transition-state theory on rev-vdW-DF2//r2SCAN+rVV10 run on β-Si₃N₄(101̄0) (NH₂: 4.5/nm², NH: 4.5/nm²), reaction N-H* + WF6 → N-WF5* + HF (first ligand exchange), 1.32 nm² cell (remark: r2SCAN+rVV10 missed its lab check on barriers; other bonds change too) finished: log10 of the number of barrier crossings per second per free site from the gas at 1 Torr and 200 °C = 3.1, log10 of the number of barrier crossings per second per free site from the gas at 1 Torr and 300 °C = 2.6, log10 of the number of barrier crossings per second per free site from the gas at 1 Torr and 400 °C = 2.4, log10(k_f/s⁻¹) at 100 °C starting from the adsorbed pre-reaction complex = 3.6, log10(k_f/s⁻¹) at 200 °C starting from the adsorbed pre-reaction complex = 5.6, log10(k_f/s⁻¹) at 300 °C starting from the adsorbed pre-reaction complex = 7.0
transition-state theory on r2SCAN+rVV10 run on Ge(100)-(2×1):SH,H with one SH and one H per dimer and the SH groups aligned along one side of the row, reaction S-H* + Si2Cl6 → S-Si(SiCl3)Cl2* + HCl (first ligand exchange; SiCl3 = trichlorosilyl), 1.28 nm² cell (remark: this method missed its lab check on barriers) finished: log10 of the number of barrier crossings per second per free site from the gas at 1 Torr, 100 °C = -7.7, log10 of the number of barrier crossings per second per free site from the gas at 1 Torr, 200 °C = -6.1, log10 of the number of barrier crossings per second per free site from the gas at 1 Torr, 300 °C = -5.1, log10 of the number of barrier crossings per second per free site from the gas at 1 Torr, 400 °C = -4.4, lg(k/s⁻¹), adsorbed state → TS, at 100 °C = -0.1, lg(k/s⁻¹), adsorbed state → TS, at 200 °C = 2.4
transition-state theory on r2SCAN+rVV10 run on β-ZrF₄(100) decorated with a single ZrF₄ unit, ligand transfer F* + SiCl3(CH3) → Cl* + SiFCl2(CH3), which hands Cl to the added Zr atom (originally bonded to 6 F), 1.54 nm² cell (remark: this method missed its lab check on barriers) finished: common logarithm of the reaction frequency per free site in s⁻¹ at 150 °C, gas supplied at 1 Torr = -1.9, common logarithm of the reaction frequency per free site in s⁻¹ at 250 °C, gas supplied at 1 Torr = -1.5, common logarithm of the reaction frequency per free site in s⁻¹ at 350 °C, gas supplied at 1 Torr = -1.3, log10 of the rate coefficient in s⁻¹ for crossing the activation barrier from the adsorbed state, 150 °C = 4.6, log10 of the rate coefficient in s⁻¹ for crossing the activation barrier from the adsorbed state, 250 °C = 6.0, log10 of the rate coefficient in s⁻¹ for crossing the activation barrier from the adsorbed state, 350 °C = 6.9
transition-state theory on RPBE//r2SCAN+rVV10 run on clean InN(101̄0) surface, reaction C3H8(g) → CH(CH3)2* + H* (dissociative adsorption; CH(CH3)2 goes to the In atom and H to the N atom) at two top atoms that face each other across a trough (bare In and bare N), 1.61 nm² cell (remark: r2SCAN+rVV10 missed its lab check on barriers) finished: log10 of the number of barrier crossings per second per free site from the gas at 1 Torr, 400 °C = -7.0, log10 of the number of barrier crossings per second per free site from the gas at 1 Torr, 550 °C = -5.4, log10 of the number of barrier crossings per second per free site from the gas at 1 Torr, 700 °C = -4.3
transition-state theory on RPBE//r2SCAN+rVV10 run on α-quartz SiO₂(0001) slab with 9.7 F nm⁻² on the surface, etch step (*O)SiF3 + F(g) → *O• + SiF4(g) (F• breaking the last Si-O back bond, from the Si side; once the site has reacted with 1 HF), 1.44 nm² cell (remark: r2SCAN+rVV10 missed its lab check on barriers; semilocal DFT tends to lower or remove radicals' barriers) finished: common logarithm of the reaction frequency per free site in s⁻¹ at 25 °C, gas supplied at 1 Torr = 1.2, common logarithm of the reaction frequency per free site in s⁻¹ at 250 °C, gas supplied at 1 Torr = 2.4, common logarithm of the reaction frequency per free site in s⁻¹ at 600 °C, gas supplied at 1 Torr = 3.1
transition-state theory on rev-vdW-DF2//r2SCAN+rVV10 run on fluorinated α-Al2O3(0001), with 10.2 F per nm², ligand transfer F* + SiCl4 → Cl* + SiFCl3, which hands Cl to a top Al atom (originally bonded to 2 O and 2 F; already with 1 Cl in place of as many F), 1.37 nm² cell (remark: r2SCAN+rVV10 missed its lab check on barriers; a lower path may exist; the products lie above the transition state; the starting surface has a lower form) finished: common logarithm of the reaction frequency per free site in s⁻¹ at 150 °C, gas supplied at 1 Torr = -17.0, common logarithm of the reaction frequency per free site in s⁻¹ at 250 °C, gas supplied at 1 Torr = -13.6, common logarithm of the reaction frequency per free site in s⁻¹ at 350 °C, gas supplied at 1 Torr = -11.2, log10 of the rate coefficient in s⁻¹ for crossing the activation barrier from the adsorbed state, 150 °C = -8.2, log10 of the rate coefficient in s⁻¹ for crossing the activation barrier from the adsorbed state, 250 °C = -4.5, log10 of the rate coefficient in s⁻¹ for crossing the activation barrier from the adsorbed state, 350 °C = -1.9
transition-state theory on ωB97M-V//r2SCAN+rVV10 run on clean GaAs(110) surface, reaction PH3(g) → PH2* + H* (dissociative adsorption; PH2 goes to the Al atom and H to the As atom) at two bonded surface atoms (bare Al and bare As), 1.35 nm² cell (remark: r2SCAN+rVV10 missed its lab check on barriers) finished: log10 of the number of barrier crossings per second per free site from the gas at 1 Torr, 400 °C = -2.9, log10 of the number of barrier crossings per second per free site from the gas at 1 Torr, 550 °C = -1.9, log10 of the number of barrier crossings per second per free site from the gas at 1 Torr, 700 °C = -1.1, lg(k/s⁻¹), adsorbed state → TS, at 400 °C = 0.8, lg(k/s⁻¹), adsorbed state → TS, at 550 °C = 2.9, lg(k/s⁻¹), adsorbed state → TS, at 700 °C = 4.4
transition-state theory on RPBE//r2SCAN+rVV10 run on α-AlF₃(011̄2) at the hexacoordinated surface site, ligand transfer F* + SiHCl(CH3)2 → H* + SiFCl(CH3)2, which hands H to a top Al atom (originally bonded to 6 F), 1.92 nm² cell (remark: r2SCAN+rVV10 missed its lab check on barriers; a higher saddle may lie on the way; a lower path may exist; the barrier may be largely the molecule's release from another site) finished: common logarithm of the reaction frequency per free site in s⁻¹ at 150 °C, gas supplied at 1 Torr = -12.0, common logarithm of the reaction frequency per free site in s⁻¹ at 250 °C, gas supplied at 1 Torr = -9.8, common logarithm of the reaction frequency per free site in s⁻¹ at 350 °C, gas supplied at 1 Torr = -8.3
transition-state theory on HSE06-D3(BJ)//r2SCAN+rVV10 with a ωB97M-V cluster correction run on 2×1-reconstructed Si(100) surface with each dimer atom capped by a single hydrogen atom, reaction Si-H* + SiH3Me → Si-SiH2Me* + H2 (ligand exchange on a hydrogen-ended surface), 1.18 nm² cell (remark: not checked against measurements; a lower path may exist) finished: log10 of the number of barrier crossings per second per free site from the gas at 1 Torr and 100 °C = -30.5, log10 of the number of barrier crossings per second per free site from the gas at 1 Torr and 200 °C = -23.5, log10 of the number of barrier crossings per second per free site from the gas at 1 Torr and 300 °C = -19.0, log10 of the number of barrier crossings per second per free site from the gas at 1 Torr and 400 °C = -15.8, log10(k_f/s⁻¹) at 100 °C starting from the adsorbed pre-reaction complex = -24.5, log10(k_f/s⁻¹) at 200 °C starting from the adsorbed pre-reaction complex = -16.9
transition-state theory on HSE06-D3(BJ)//r2SCAN+rVV10 run on otherwise adsorbate-free GaP(001)-2×4 with cation–anion mixed dimers, reaction H2(g) + Cl* → H* + HCl(g) (exchange with a surface group; the molecule's H atom bonds to the surface group's Cl atom, and the rest of the molecule stays on the surface) at a surface Ga atom, a neighbouring P bears H, 2.36 nm² cell (remark: not checked against measurements) finished: log10 of the number of barrier crossings per second per free site from the gas at 1 Torr and 400 °C = -5.2, log10 of the number of barrier crossings per second per free site from the gas at 1 Torr and 550 °C = -3.6, log10 of the number of barrier crossings per second per free site from the gas at 1 Torr and 700 °C = -2.5
transition-state theory on r2SCAN+rVV10 run on otherwise bare InAs(110), reaction H2(g) + CH3* → H* + CH4(g) (exchange with a surface group; the molecule's H atom bonds to the surface group's C atom, and the rest of the molecule stays on the surface) at a surface In atom, a neighbouring As bears H, 1.57 nm² cell (remark: not checked against measurements) finished: log10 of the number of barrier crossings per second per free site from the gas at 1 Torr, 400 °C = -5.6, log10 of the number of barrier crossings per second per free site from the gas at 1 Torr, 550 °C = -4.0, log10 of the number of barrier crossings per second per free site from the gas at 1 Torr, 700 °C = -2.9
transition-state theory on ωB97M-V//r2SCAN+rVV10 run on amorphous Ta₂O₅ with 4.7 OH/nm², reaction O-Ti(OiPr)3* + H2O → O-Ti(OH)(OiPr)2* + iPrOH (co-reactant's ligand exchange; following O-H* + Ti(OiPr)4 → O-Ti(OiPr)3* + iPrOH; the grafted Ti is bonded to two O and one OH of the surface), 1.27 nm² cell (remark: r2SCAN+rVV10 missed its lab check on barriers; one patch of a glass that a learned potential made; the barrier may be largely the molecule's release from another site; the products lie above the transition state) finished: log10 of the number of barrier crossings per second per free site from the gas at 1 Torr, 100 °C = -2.2, log10 of the number of barrier crossings per second per free site from the gas at 1 Torr, 200 °C = -1.4, log10 of the number of barrier crossings per second per free site from the gas at 1 Torr, 300 °C = -0.8, log10 of the number of barrier crossings per second per free site from the gas at 1 Torr, 400 °C = -0.3, lg(k/s⁻¹), adsorbed state → TS, at 100 °C = -0.2, lg(k/s⁻¹), adsorbed state → TS, at 200 °C = 2.4
transition-state theory on r2SCAN+rVV10 run on otherwise H-covered 3C-SiC(001)-2×1, reaction SiHCl3(g) → SiHCl2* + Cl* (dissociative adsorption) at the two atoms of one dimer (bare Si and bare Si), 1.52 nm² cell (remark: this method missed its lab check on barriers) finished: log10 of the number of barrier crossings per second per free site from the gas at 1 Torr, 1100 °C = 2.7, log10 of the number of barrier crossings per second per free site from the gas at 1 Torr, 1350 °C = 2.5, log10 of the number of barrier crossings per second per free site from the gas at 1 Torr, 1600 °C = 2.5
transition-state theory on rev-vdW-DF2//r2SCAN+rVV10 run on LiF(100), ligand transfer F* + SiFCl3 → Cl* + SiF2Cl2, which hands Cl to a top Li atom (originally bonded to 5 F), 1.18 nm² cell (remark: r2SCAN+rVV10 missed its lab check on barriers; a lower path may exist; the saddle may be that of another motion) finished: common logarithm of the reaction frequency per free site in s⁻¹ at 150 °C, gas supplied at 1 Torr = -7.0, common logarithm of the reaction frequency per free site in s⁻¹ at 250 °C, gas supplied at 1 Torr = -5.5, common logarithm of the reaction frequency per free site in s⁻¹ at 350 °C, gas supplied at 1 Torr = -4.5, log10 of the rate coefficient in s⁻¹ for crossing the activation barrier from the adsorbed state, 150 °C = 1.6, log10 of the rate coefficient in s⁻¹ for crossing the activation barrier from the adsorbed state, 250 °C = 3.5, log10 of the rate coefficient in s⁻¹ for crossing the activation barrier from the adsorbed state, 350 °C = 4.8
transition-state theory on ωB97M-V//r2SCAN+rVV10 run on clean AlSb(110) surface, reaction PH3(g) → PH2* + H* (dissociative adsorption; PH2 goes to the Al atom and H to the Sb atom) at two bonded surface atoms (bare Al and bare Sb), 1.61 nm² cell (remark: r2SCAN+rVV10 missed its lab check on barriers) finished: log10 of the number of barrier crossings per second per free site from the gas at 1 Torr, 400 °C = -2.6, log10 of the number of barrier crossings per second per free site from the gas at 1 Torr, 550 °C = -1.5, log10 of the number of barrier crossings per second per free site from the gas at 1 Torr, 700 °C = -0.8, lg(k/s⁻¹), adsorbed state → TS, at 400 °C = 1.1, lg(k/s⁻¹), adsorbed state → TS, at 550 °C = 3.2, lg(k/s⁻¹), adsorbed state → TS, at 700 °C = 4.7
transition-state theory on HSE06-D3(BJ)//r2SCAN+rVV10 run on fluorinated rutile SnO2(110), with 9.3 F per nm², ligand transfer F* + TiCl4 → Cl* + TiFCl3, which hands Cl to a top Sn atom (originally bonded to 5 O and 1 F), 1.29 nm² cell (remark: r2SCAN+rVV10 missed its lab check on barriers; a higher saddle may lie on the way; sensitive to the slab's thickness) finished: common logarithm of the reaction frequency per free site in s⁻¹ at 150 °C, gas supplied at 1 Torr = 1.3, common logarithm of the reaction frequency per free site in s⁻¹ at 250 °C, gas supplied at 1 Torr = 1.2, common logarithm of the reaction frequency per free site in s⁻¹ at 350 °C, gas supplied at 1 Torr = 1.1, log10 of the rate coefficient in s⁻¹ for crossing the activation barrier from the adsorbed state, 150 °C = 7.0, log10 of the rate coefficient in s⁻¹ for crossing the activation barrier from the adsorbed state, 250 °C = 7.9, log10 of the rate coefficient in s⁻¹ for crossing the activation barrier from the adsorbed state, 350 °C = 8.6
transition-state theory on rev-vdW-DF2//r2SCAN+rVV10 run on Si₀.₅Ge₀.₅(100)(2×1) with two H per dimer (one on each atom), etch step (*Si)Ge(OH)3 + H2O(g) → *SiH + Ge(OH)4(g) (H2O breaking the last Ge-Si back bond; once the site has reacted with 2 H2O), at the Ge that starts bonded to O at 1.78, O at 1.79, O at 1.80 and Si at 2.39 Å, whose 2.39 Å bond breaks, 1.22 nm² cell (remark: r2SCAN+rVV10 missed its lab check on barriers; a lower path may exist; one random arrangement of the alloy) finished: decadic logarithm of the barrier-crossing frequency per vacant site in s⁻¹ from the gas at 1 Torr and 25 °C = -22.9, decadic logarithm of the barrier-crossing frequency per vacant site in s⁻¹ from the gas at 1 Torr and 250 °C = -12.3, decadic logarithm of the barrier-crossing frequency per vacant site in s⁻¹ from the gas at 1 Torr and 600 °C = -6.5, log₁₀[k(25 °C)/s⁻¹] for reaction from the adsorbed complex = -19.4, log₁₀[k(250 °C)/s⁻¹] for reaction from the adsorbed complex = -6.1, log₁₀[k(600 °C)/s⁻¹] for reaction from the adsorbed complex = 1.0
transition-state theory on RPBE//r2SCAN+rVV10 run on hydroxylated w-ZnO(101̄0) (3.0 terminal OH, 3.0 bridging OH and 3.0 H₂O per nm²), reaction O-H* + SiH2Cl2 → O-SiH2Cl* + HCl (first ligand exchange), 1.34 nm² cell (remark: r2SCAN+rVV10 missed its lab check on barriers; a higher saddle may lie on the way; this method's largest rise lies between other states) finished: log10 of the number of barrier crossings per second per free site from the gas at 1 Torr, 100 °C = -5.4, log10 of the number of barrier crossings per second per free site from the gas at 1 Torr, 200 °C = -4.0, log10 of the number of barrier crossings per second per free site from the gas at 1 Torr, 300 °C = -3.1, log10 of the number of barrier crossings per second per free site from the gas at 1 Torr, 400 °C = -2.4
transition-state theory on HSE06-D3(BJ)//r2SCAN+rVV10 run on WS₂ monolayer, etch step O3(g) → O (on 1 S) + O2 (near the surface, with no covalent bond to it) (O3 breaking its O-O bond), 1.39 nm² cell (remark: not checked against measurements; a spin crossing wasn't calculated) finished: common logarithm of the reaction frequency per free site in s⁻¹ at 25 °C, gas supplied at 1 Torr = -11.2, common logarithm of the reaction frequency per free site in s⁻¹ at 250 °C, gas supplied at 1 Torr = -5.1, common logarithm of the reaction frequency per free site in s⁻¹ at 600 °C, gas supplied at 1 Torr = -1.7
transition-state theory on r2SCAN+rVV10 run on otherwise H-terminated diamond (110) surface, reaction H(g) + SiH2Cl* → SiH2* + HCl(g) (abstraction by a radical) at a surface C atom, a neighbouring C bears H, 1.07 nm² cell (remark: this method missed its lab check on barriers) finished: log10 of the number of barrier crossings per second per free site from the gas at 1 Torr, 700 °C = 4.1, log10 of the number of barrier crossings per second per free site from the gas at 1 Torr, 900 °C = 4.3, log10 of the number of barrier crossings per second per free site from the gas at 1 Torr, 1100 °C = 4.5
transition-state theory on HSE06-D3(BJ)//r2SCAN+rVV10 run on pristine AlAs(001) c(4×4)β, reaction H2(g) → H* + H* (dissociative adsorption) at the two atoms of one dimer (bare As and bare As), the dimer is the middle one of its block, 1.28 nm² cell (remark: r2SCAN+rVV10 missed its lab check on barriers) finished: log10 of the number of barrier crossings per second per free site from the gas at 1 Torr, 400 °C = -11.4, log10 of the number of barrier crossings per second per free site from the gas at 1 Torr, 550 °C = -8.6, log10 of the number of barrier crossings per second per free site from the gas at 1 Torr, 700 °C = -6.6
transition-state theory on RPBE//r2SCAN+rVV10 run on bare MgO(100) slab, etch step NF3(g) → F (on 1 Mg) + NF2 (on 3 Mg and 1 O), with the surface's O-Mg and Mg-O parted (NF3 breaking its N-F bond), 1.41 nm² cell (remark: not checked against measurements) finished: decadic logarithm of the barrier-crossing frequency per vacant site in s⁻¹ from the gas at 1 Torr and 25 °C = -19.1, decadic logarithm of the barrier-crossing frequency per vacant site in s⁻¹ from the gas at 1 Torr and 250 °C = -9.9, decadic logarithm of the barrier-crossing frequency per vacant site in s⁻¹ from the gas at 1 Torr and 600 °C = -4.8
transition-state theory on RPBE//r2SCAN+rVV10 run on HfF₄(100), ligand transfer F* + TiCl4 → Cl* + TiFCl3, which hands Cl to a top Hf atom (originally bonded to 6 F; already with 2 Cl in place of as many F), 1.52 nm² cell (remark: r2SCAN+rVV10 missed its lab check on barriers; a higher saddle may lie on the way; other bonds change too; the barrier may be largely the molecule's release from another site; the saddle may be that of another motion) finished: common logarithm of the reaction frequency per free site in s⁻¹ at 150 °C, gas supplied at 1 Torr = -18.1, common logarithm of the reaction frequency per free site in s⁻¹ at 250 °C, gas supplied at 1 Torr = -14.7, common logarithm of the reaction frequency per free site in s⁻¹ at 350 °C, gas supplied at 1 Torr = -12.3
transition-state theory on ωB97M-V//r2SCAN+rVV10 run on clean AlN(101̄0) surface, reaction GeH4(g) → GeH3* + H* (dissociative adsorption; GeH3 goes to the Al atom and H to the N atom) at two top atoms that face each other across a trough (bare Al and bare N), 1.23 nm² cell (remark: r2SCAN+rVV10 missed its lab check on barriers) finished: log10 of the number of barrier crossings per second per free site from the gas at 1 Torr, 1100 °C = 3.3, log10 of the number of barrier crossings per second per free site from the gas at 1 Torr, 1350 °C = 3.4, log10 of the number of barrier crossings per second per free site from the gas at 1 Torr, 1600 °C = 3.5, lg(k/s⁻¹), adsorbed state → TS, at 1100 °C = 10.8, lg(k/s⁻¹), adsorbed state → TS, at 1350 °C = 11.1, lg(k/s⁻¹), adsorbed state → TS, at 1600 °C = 11.3